silicon (Si), substitutional Al paired with substitutional S (Al(Si)–S(Si)), charge 0, spin 1/2, about Cs symmetry, nucleus: Si with 1 S at 2.30 Å and 3 Si at 2.34 to 2.38 Å, 4.16 Å from the atom with the most spin, mean of 2 alike; HSE06 (remark: the isotropic part lacks core polarization); principal ²⁹Si hyperfine value (smallest in size) 0.00 MHz; principal ²⁹Si hyperfine value (middle in size) -0.07 MHz; principal ²⁹Si hyperfine value (largest in size) -11.6 MHz
alpha-quartz SiO2 (P3221), C on Si's site next to interstitial Cu, charge +2, spin 1/2, about C1 symmetry, nucleus: Si with 4 O at 1.59 to 1.68 Å and 1 Cu at 2.61 Å, 2.61 Å from the atom with the most spin; HSE06 (remark: the isotropic part lacks core polarization); principal ²⁹Si hyperfine value (smallest in size) 6.45 MHz; principal ²⁹Si hyperfine value (middle in size) 7.92 MHz; principal ²⁹Si hyperfine value (largest in size) 8.93 MHz
4H-silicon carbide (P6_3mc, no. 186), F in an interstitial position paired with O in an interstitial position (F(i)–O(i)), 4H polytype, charge 0, spin 1/2, about Cs symmetry, nucleus: Si with 1 O at 1.76 Å and 4 C at 1.83 to 2.22 Å, 2.22 Å from the atom with the most spin; HSE06 (remark: this charge is never the stable one; the isotropic part lacks core polarization); principal ²⁹Si hyperfine value (smallest in size) 19.9 MHz; principal ²⁹Si hyperfine value (middle in size) 23.7 MHz; principal ²⁹Si hyperfine value (largest in size) 27.0 MHz
beta-Si3N4 (P63/m), Y on Si's site, charge -2, spin 1/2, about Cs symmetry, nucleus: Si with 4 N at 1.71 to 1.74 Å, 4.63 Å from the atom with the most spin; HSE06 (remark: this charge is never the stable one; the isotropic part lacks core polarization); principal ²⁹Si hyperfine value (smallest in size) -93.6 MHz; principal ²⁹Si hyperfine value (middle in size) -94.1 MHz; principal ²⁹Si hyperfine value (largest in size) -109 MHz